First-principles data

MgCuGa [I4mm]; DFT-r2SCAN; ab-plane ρ × λ: 9.550 10⁻¹⁶ Ω m²; ρλ figure of merit for c-axis transport: 9.839 10⁻¹⁶ Ω m²